amorphous InGaZnO4 cooled from the melt at 3 K/ps, O atom (of a hydroxyl; neighbours Ga at 1.88 Å (which has 4 O), In at 2.18 Å (6 O); H at 0.997 Å; 1.0 Å from the defect) at interstitial H (charge +1; as a hydroxyl; nearest metals Ga at 2.3 Å, In at 2.5 Å, In at 2.8 Å, In at 3.1 Å and Zn at 3.2 Å) / LAK on r2SCAN geometries (remark: such values missed their lab check; a learned potential made the glass; the sign means little, as η is near 1) / ¹⁷O quadrupolar coupling constant C_Q -4.98 MHz / asymmetry parameter η of the electric field gradient tensor 0.80